First-principles data

When one Nb atom filling a single Si vacancy 3.3 Å beneath the Ni/Si-terminated (010) facet of NiSi (indices refer to a cell with b < a < c) is calculated with RPBE on rescaled rev-vdW-DF2 geometries (remark: the same calculation in rev-vdW-DF2 missed its lab check on pure metals), the substitution energy (Nb taken from solid Nb, Si returned to solid Si) is 1.23 eV and the segregation energy (from the like site 5.0 Å deep, negative if this site is favored) is -0.62 eV.
We ran PBEsol on r2SCAN geometries on B at an Mo site in a-Mo2C (arithmetic mean over sites) (remark: not checked against measurements; a learned potential made the glass) and found that its substitution energy (against bulk B and bulk Mo) is 0.91 eV.
We ran RPBE on r2SCAN geometries on Be at an Ta site in a-Cu50Ta50 (arithmetic mean over sites) (remark: not checked against measurements; a learned potential made the glass; only 2 sites gave a value) and found that its substitution energy (against bulk Be and bulk Ta) is 0.50 eV.
When Zn in place of one Ti atom 4.2 Å below the TiN(100) surface is calculated with BEEF-vdW on rescaled rev-vdW-DF2 geometries (remark: the same calculation in rev-vdW-DF2 missed its lab check on pure metals), the substitution energy (Zn taken from solid Zn, Ti returned to solid Ti) is 3.99 eV.